DFT results

crystal; symmetry; functional; V/N [Å³/atom]
Cu4HfSe4; I-42m; r²SCAN; 21